Benchmark for Cs2GeCl6 (Fm-3m)

Density
- calculated, r2SCAN+rVV10: 3.5 g/cm³
- calculated, DFT (LDA): 3.842 g/cm³
- calculated, rev-vdW-DF2: 3.45 g/cm³
- calculated, DFT-r2SCAN: 3.322 g/cm³
- calculated, vdW-DF-cx: 3.46 g/cm³
- calculated, DFT-PBEsol: 3.446 g/cm³
- calculated, r2SCANh: 3.32 g/cm³
- calculated, HSEsol: 3.41 g/cm³
- expt.: 3.45 g/cm³ ((NH4)2PtCl6 type, single crystal)